Calculated properties

Compound	Case	Functional	Remark	Result
amorphous indium gallium zinc oxide with an atomic ratio of In:Ga:Zn = 1:4:1	Ga atom (bonded to 4 O; 3.35 Å from the defect) at an O vacancy with one H 2.0 Å away (charge -1; as H on metal; the missing O was bonded to 1 In and 2 Ga; the metals nearest to the vacant site are Ga at 1.5 Å, In at 1.6 Å, Ga at 2.3 Å, Ga at 3.3 Å and Zn at 3.6 Å)	DFT-r2SCAN	not checked against measurements; a learned potential made the glass; metals trap two of the electrons, and in HSE06 such forms are almost never as stable as charge +1; without the cell's charged background, about 0.2 eV higher per unit of positive charge; with the core hole its sign may differ	initial-state Ga 1s binding-energy shift (relative to its element's mean in the defect-free film) 0.19 eV; initial-state Ga 1s binding-energy shift (relative to the same atom without the defect) -0.11 eV
a-Ga-Zn-O (cation ratio Ga:Zn = 2:1)	Ga atom (bonded to 4 O; 3.72 Å from the defect) at an O vacancy (charge +2; the missing O was bonded to 3 Ga and 1 Zn; nearest metals Ga at 2.4 Å, Ga at 2.4 Å, Ga at 2.5 Å, Zn at 2.7 Å and Zn at 3.0 Å)	DFT-r2SCAN	such values missed their lab check; a learned potential made the glass; includes a lasting rearrangement of the glass	quadrupole coupling C_Q of ⁷¹Ga -19.1 MHz; field-gradient asymmetry η 0.84